r²SCAN predicts that a neutral Pb interstitial in Na2MgPb (P63/mmc) (32-atom cell) has a displacement d_max of the most displaced host atom of 0.398 Å. GGA-PBE gives a neutral O vacancy (VO) in tetragonal CoNa5SO2 (P4/mmm) (36-atom host supercell) a displacement d_max of the most displaced host atom of 0.108 Å. GGA-PBE gives neutral interstitial Zn (Zn_{i}) in 6H-ZnS (36-atom host supercell) a displacement d_max of the most displaced host atom of 0.139 Å. GGA-PBEsol gives a neutral F interstitial defect (F_{i}) in rhombohedral GeSi3 (R3m) (28-atom host supercell) a displacement d_max of the most displaced host atom of 0.606 Å.